Computed values

gaseous SO (name: sulfur monoxide) was studied in PBE0-D3(BJ)//ωB97X-D3(BJ) (remark: this method's mean absolute error is over its lab check's limit), where its adiabatic electron affinity equals 1.06 eV.

P replacing N (PN) in hexagonal gallium nitride (charge +1, spin 1/2, about C1 symmetry, nucleus: Ga with 4 N at 1.92 to 1.97 Å, 4.98 Å from the atom with the most spin) was studied in DFT-HSE06 (remark: the isotropic part lacks core polarization), where its principal ⁶⁹Ga hyperfine value (smallest in size) equals -17.3 MHz, its principal ⁶⁹Ga hyperfine value (middle in size) equals -30.2 MHz and its principal ⁶⁹Ga hyperfine value (largest in size) equals -31.5 MHz.

A C-on-Si antisite defect neighboring the H interstitial (C_{Si}–H_{i}) in 4H-silicon carbide in P63mc (Si(k) site, total magnetization 1 μ_B (q = 0) and 0 μ_B (q = -1)) was studied in DFT-r2SCAN, where its mass-weighted displacement ΔQ between the charge states (0/-1) equals 0.98 amu^½ Å and its largest displacement of an atom between the charge states (0/-1) equals 0.34 Å.

An O atom (neighbours Ga at 1.84 Å (which has 4 O), Zn at 1.94 Å (4 O), In at 2.08 Å (5 O); 3.46 Å from the defect) at an O vacancy (charge +2; the missing O was bonded to 3 In and 1 Zn; nearest metals Zn at 2.1 Å, In at 2.5 Å, In at 2.8 Å, In at 2.9 Å and Zn at 3.2 Å) in amorphous In-Ga-Zn oxide (In:Ga:Zn = 5:1:3) (1 eV broadening, energy scale calibrated to ZnO's measured peak) was studied in LAK with a full core hole on r2SCAN geometries (remark: such values missed their lab check; a learned potential made the glass; includes a lasting rearrangement of the glass), where its onset of the O K-edge absorption (where the cross-section reaches 0.25 Mb) equals 532.17 eV, its centroid of the O K-edge absorption (over 528 to 548 eV) equals 538.37 eV, its peak energy of the O K-edge absorption (1st of 2 peaks) equals 535.1 eV and its peak energy of the O K-edge absorption (2nd of 2 peaks) equals 544.4 eV.

N replacing As (NAs) in zinc-blende indium arsenide (defect charge q = 0, n_def = 1 × 10^20 cm^-3, T = 300 K, RTA solution) was studied in HSE06 (partly with r2SCAN force constants) + T-matrix and Boltzmann transport (remark: the same calculation in r2SCAN missed its lab check), where its phonon frequency (below which 50% of the heat is carried) equals 1.0 THz and its phonon mean free path (below which 50% of the heat is carried) equals 470 nm.

EtI adsorbed on amorphous Si3N4 with 4.3 NH2 and 4.3 NH per nm² (molecular adsorbate, areal density 0.86 nm⁻²) was studied in r2SCAN+rVV10 (remark: one small patch, and a learned potential made the glass; the surface is metastable, as it has a lower form), where its deformation energy of the surface equals 0.03 eV, its deformation energy of the adsorbate equals 0.00 eV, its interaction energy of the deformed adsorbate and surface equals -0.59 eV and its nonlocal dispersion term of the adsorption energy equals -0.31 eV.

the cleavage of the Ga–P bond by HCl in water for the GaCl2(H2O)-PH2 cluster model of GaP (pathway with the new ligand coordinating to the metal first, 3 additional explicit waters, preformed etchant complex at 1 mol/L) was studied in ωB97M-V/C-PCM//B3LYP-D4 (remark: this method missed its lab check; the metal has fewer neighbors than in many solids, so may react far more easily than its film; the metal may hold too few waters; ωB97M-V's barriers on metals are below measured ones), where its Gibbs energy barrier at 25 °C (largest rise from the reactants or any minimum reached first) equals 35.0 kJ/mol and its log10 of the Eyring rate per bond in s⁻¹ (25 °C, 1 mol/L of preassociated etchant) equals 6.7.

the deprotonation of [Fe(OH)2(H2O)3] in water to give [Fe(OH)3(H2O)]⁻, H2O and H⁺ was studied in r2SCAN-D4/SMD//B3LYP-D4 with no outer waters and a literature proton hydration energy (remark: the same calculation in ωB97M-V/SMD missed its lab check; the method's mean absolute error on like measurements is 4.0 log units), where its pKa at 25 °C equals 13.9.

Within r2SCAN+rVV10, Ga-doped rocksalt Al0.75Sc0.25N with 50% of the cation sites substituted (σ = 0, single SQS configuration, Ga24Sc12Al12N48) is found to have a mean Bader charge of Ga of 1.72 e, a mean Bader charge of Sc of 1.92 e, a mean Bader charge of Al of 2.52 e and a mean Bader charge of N of -1.97 e.

gaseous ZrCp2Me2 (name: bis(cyclopentadienyl)dimethylzirconium) was studied in ωB97M-V//ωB97X-D3(BJ), where its C 2p share of the orbital emptied by vertical ionization equals 72 %, its Zr 4d share of the orbital emptied by vertical ionization equals 13 %, its Zr 5s share of the orbital emptied by vertical ionization equals 5 %, its H 1s share of the orbital emptied by vertical ionization equals 4 % and its root-mean-square radius of the orbital emptied by vertical ionization equals 2.0 Å.

Hf5Ge3 in P63/mcm (relaxed using the r2SCAN functional) was studied in PBEsol + Boltzmann transport with a constant mean free path (remark: not checked against measurements), where its transverse orbital magnetoresistance Δρ/ρ (averaged over three axes, with field times mean free path at 100 T nm) equals 2.3 %, its transverse orbital magnetoresistance Δρ/ρ (averaged over three axes, with field times mean free path at 1000 T nm) equals 43 %, its longitudinal orbital magnetoresistance Δρ/ρ (averaged over three axes, with field times mean free path at 100 T nm) equals 1.0 % and its longitudinal orbital magnetoresistance Δρ/ρ (averaged over three axes, with field times mean free path at 1000 T nm) equals 16 %.

The reaction [C2H5O]* + HfI4 → I* + [C2H5O]HfI3 at a full inhibitor layer of ethanol (bound by EtOH + OH* → C2H5O* + H2O; 5.9 per nm²), less one molecule per cell, on amorphous HfO2 surface bearing 6.7 OH groups per nm² (lateral cell area: 1.19 nm²) was studied in optB88-vdW//r2SCAN+rVV10 (remark: not checked against measurements; one patch of a glass that a learned potential made), where its reaction energy (from the separated reactants to the separated products) equals -0.45 eV.

Within r2SCAN+rVV10, a surface Mo atom (bonded to 10 Mo, and to N of the adsorbate; 0.1 Å above the adsorbate-free surface's top heavy atom; one of 4 alike) beside the adsorbed product of the step Ti(NMe2)4 → Ti(NMe2)3* + NMe2* on pristine molybdenum (110) substrate (coverage 0.89 × 10¹⁴ cm⁻²) (remark: the product may have lower forms) is found to have a shortest bond length Mo-Mo of 2.73 Å, a longest bond length Mo-Mo of 3.19 Å and a bond length Mo-N (to the adsorbate) of 2.23 Å.

The reaction O-H* + SiMe3(NHSiMe3) → O-SiMe3* + SiMe3(NH2) (SiMe3(NHSiMe3) = hexamethyldisilazane) on amorphous SiO2 surface bearing 4.1 OH groups per nm² (lateral cell area: 1.45 nm²) was studied in HSE06-D3(BJ)//r2SCAN+rVV10 (remark: r2SCAN+rVV10 missed its lab check on barriers; one patch of a glass that a learned potential made; the reference surface relaxed to a lower form; the slab has a lower form), where its activation barrier (from the adsorbed state) equals 0.60 eV, its transition-state energy (relative to the separated reactants) equals -0.66 eV and its largest barrier from a minimum on the path itself equals 0.65 eV.

Within RPBE ΔSCF on r2SCAN+rVV10 geometries, an N atom (in C2H6N; bonded to 2 C, and to 2 Ru of the surface; one of 2 alike) of the adsorbed product of the step Ti(NMe2)3* → Ti(NMe2)2* + NMe2* (earlier: Ti(NMe2)4 dissociates at its bond to NMe2) on pristine ruthenium (0001) substrate (coverage 0.99 × 10¹⁴ cm⁻²) (remark: its lab check passed, but had no case like this; the product may have lower forms) is found to have a core-level N 1s binding energy (from the Fermi level, calibrated to one measured line) of 398.55 eV.

the second transition state in the aqueous oxidation of the Si-Ge bond of SiH2F-GeH3 (a cluster model of SiGe) by peracetic acid (3 further explicit waters, etchant at 1 mol/L, multistep oxidation; at this point: Si-O forms, Ge-O forms, Si-Ge breaks and O-O breaks) was studied in ωB97M-V/SMD//B3LYP-D4, where its Si-Ge Wiberg bond order (bond to the leaving group) equals 0.71, its intrinsic atomic orbital charge on the central Si equals 1.05 e, its intrinsic atomic orbital charge on the leaving Ge equals 0.20 e and its Si-O Wiberg bond order (forming bond) equals 0.05.